Calculated properties

Task: estimate the r2SCAN+U+rVV10 result for TiPbO2 in Cmcm.
Answer: net moment 0.0 μB/atom

Q: What does DFT-r2SCAN give for Bi2SbSe5 in C2/m?
A: The net moment is 0.0 μB/atom.

Task: estimate the r2SCAN+U+rVV10 result for Fe3S2I5 in I-4.
Answer: net moment 0.0 μB/atom

Q: What does r2SCAN+U give for MnCuO3 in P1?
A: The net moment is 0.4 μB/atom.

Q: What does DFT-r2SCAN give for Fe2LaSbO6 in Cmc21?
A: The net moment is 0.0 μB/atom.

Task: estimate the DFT-r2SCAN result for Mn8Ti3Sc in C2/m (remark: the magnetic order is undecided).
Answer: net moment 0.6 μB/atom

Q: What does r2SCAN+U give for AgV2O5 in P-1 (remark: the magnetic order is undecided)?
A: The net moment is 0.1 μB/atom.

Task: estimate the r2SCAN+rVV10 result for VBi2Te5 in P4/mmm.
Answer: net moment 0.4 μB/atom

Task: estimate the DFT-r2SCAN result for NbPdO4 in Imm2 (remark: the magnetic order is undecided).
Answer: net moment 0.2 μB/atom

Q: What does r2SCAN+U give for Tc3HfCu3CaO12 in R-3?
A: The net moment is 0.3 μB/atom.

Q: What does DFT-r2SCAN give for Sc2LaGe3 in Cm?
A: The net moment is 0.0 μB/atom.

Q: What does DFT-r2SCAN give for Sr3V2MoGe3 in Pmm2?
A: The net moment is 0.0 μB/atom.

Task: estimate the r2SCAN+rVV10 result for In4BeZn2Te9 in C2.
Answer: net moment 0.0 μB/atom

Q: What does DFT-r2SCAN give for Ti4K7Cs2HF26 in Cm?
A: The net moment is 0.0 μB/atom.

Task: estimate the DFT-r2SCAN result for Ti5Sc7Mg6S24 in P-3m1 (remark: the magnetic order is undecided).
Answer: net moment 0.1 μB/atom

Task: estimate the r2SCAN+rVV10 result for Mo2Sb3P2 in Imm2.
Answer: net moment 0.0 μB/atom

Q: What does r2SCAN+rVV10 give for SnHg2Sc in P4/mmm?
A: The net moment is 0.0 μB/atom.

Q: What does DFT-r2SCAN give for SrCrCoPdP3 in P4mm?
A: The net moment is 0.0 μB/atom.

Q: What does DFT-r2SCAN give for ScCoAsTe in P3m1?
A: The net moment is 0.0 μB/atom.

Task: estimate the DFT-r2SCAN result for Be6MgC2N2 in I4/mmm.
Answer: net moment 0.0 μB/atom

Q: What does DFT-r2SCAN give for MgNaSiF7 in Imma?
A: The net moment is 0.0 μB/atom.

Task: estimate the DFT-r2SCAN result for ZnTa in R-3m.
Answer: net moment 0.0 μB/atom

Task: estimate the DFT-r2SCAN result for Nb3CrMn2Si3 in Amm2.
Answer: net moment 0.0 μB/atom

Task: estimate the r2SCAN+rVV10 result for FeSi3P5 in P1.
Answer: net moment 0.0 μB/atom

Task: estimate the DFT-PBEsol result for La3Re3O11 in Pn-3.
Answer: net moment 0.0 μB/atom

Q: What does DFT-r2SCAN give for scheelite-type MoSrO4 in I41/a?
A: The net moment is 0.0 μB/atom.

Task: estimate the r2SCAN+rVV10 result for Bi3O4 in Fm-3m.
Answer: net moment 0.0 μB/atom

Task: estimate the r2SCAN+rVV10 result for AgNi3As3 in Pm.
Answer: net moment 0.0 μB/atom

Task: estimate the DFT-r2SCAN result for SrSn2O5 in Pbam.
Answer: net moment 0.0 μB/atom

Task: estimate the DFT-r2SCAN result for CuWSi2 in P21.
Answer: net moment 0.0 μB/atom

Task: estimate the r2SCAN+U result for Fe9O14 in P21/c.
Answer: net moment 0.0 μB/atom

Task: estimate the r2SCAN+rVV10 result for Cr2CaSe4 in Fd-3m.
Answer: net moment 0.9 μB/atom